## rhombohedral Mg2Cd3S3Se2 in R3m, (11-20) face, 6.2 Å film
DFT-r2SCAN results
ionization potential: 6.02 eV

## orthorhombic AlBP2 in Pmn21, (100) face, 12.1 Å film
DFT-HSE06 results
ionization potential: 5.68 eV

## trigonal Pb2GeBr6 in P-31m, nanosheet, 4 layers
DFT-HSE06 results
ionization potential: 6.74 eV

## orthorhombic FeSO4 in Pmn21, (100) face, 8.9 Å film
DFT-PBEsol results
remark: not the ground state
ionization potential: 5.09 eV

## BaMg2FeH8 in P-3m1, (10-10) surface, 7.8 Å film
DFT (LDA) results
ionization potential: 4.05 eV

## orthorhombic Pb2SnSSe2 in Imm2, (010) face, 12.0 Å film
MS-PBEl results
ionization potential: 4.30 eV

## ε-InSe, nanosheet, 1 layer
optB88-vdW results
ionization potential: 6.19 eV

## Ra2PbTeO6 in Fm-3m, (110) surface, 12.3 Å film
DFT-HSE06 results
ionization potential: 5.63 eV

## low-temperature orthorhombic NaCN in Pmmn, (001) surface, 9.7 Å film
MS1 results
ionization potential: 7.52 eV

## Ga4NP2Sb in P3m1, (11-20) surface, 3.8 Å film
DFT-HSE06 results
ionization potential: 5.88 eV

## NaCuC2 in P4/mmm, (110) surface, 15.8 Å film
DFT-r2SCAN results
ionization potential: 5.23 eV

## rhombohedral ordered In0.5Ga0.5P in R-3m, (11-20) face, 4.0 Å film
DFT-PBEsol results
ionization potential: 4.94 eV

## tetragonal Mg2CdZnSe4 in I-42m, (100) face, 8.9 Å film
WC results
ionization potential: 5.85 eV

## WO2F2, nanosheet
DFT-r2SCAN results
remark: doubtful
ionization potential: 9.44 eV

## orthorhombic CsGaBr4 in Pnma, (100) face, 12.2 Å film
AM05 results
ionization potential: 6.56 eV

## orthorhombic Pb4SnTe5 in Immm, (100) face, 4.5 Å film
DFT-HSE06 results
ionization potential: 4.87 eV